Formula & Symmetry & Functional & Remark & Result \\
\hline
MnFeF$_5$ & C2/c, No. 15 & r²SCAN+U & - & highest magnetic moment on any atom 4.14 μB; saturation magnetization 0.00 T; lowest energy among non-FM spin configurations, referenced to FM -86 meV per magnetic atom \\
Fe$_3$IrCd & P$\bar{1}$, No. 2 & r²SCAN & the magnetic order is undecided & highest magnetic moment on any atom 3.09 μB; absolute value of the spin polarization at E$_F$ 31 % \\